With DFT-PBEsol, we obtain for NiCoSi4 (space group No. 166) ((10-10) in-plane biaxial strain of +0.5%) a calculated band gap of 0.00 eV.

With PET-OMat-S (machine-learned potential), we obtain for CuNaRbBr4 (space group No. 119) a volume per atom of 38.2 Å^3/atom.

Calculations on Cd3ZnSe4 (space group P3m1) (-2.25% biaxial strain in the (0001) plane) with Stillinger-Weber (force field) yield a strain energy per atom of 10.58 meV/atom and an average in-plane normal stress (+ tensile, − compressive) of -2.932 GPa.

With rev-vdW-DF2, we obtain for ReWTe4 (space group No. 11) an average distance from the Te site to its 3 nearest neighbors of 2.755 Å.

With DFT (LDA), we obtain for a freestanding sheet of Sb2SeTe2 (remark: doubtful) an EA of 4.37 eV.

With DFT-PBE, we obtain for Ag3Ta (space group No. 221) a D(E) averaged from about 0.2 eV below to about 0.2 eV above EF of 1.857 states/eV per atom, an average Fermi velocity of 2.151 10⁵ m/s, an elastic tensor component C11 of 122.2 GPa, an elastic tensor component C12 of 121.9 GPa and an elastic tensor component C44 of 47.96 GPa.

With DFT-PBE, we obtain for VLiF4 (space group No. 109) ((100) in-plane biaxial strain of +2.4%) (remark: doubtful) a D(E) averaged from about 0.4 eV below to about 0.4 eV above EF of 0.501 states/eV per atom and a spin polarization near the Fermi level of 100 %.

Calculations on Nb2Ge (space group P-3m1) with PET-OMat-S (machine-learned potential) yield a K0 of 152 GPa.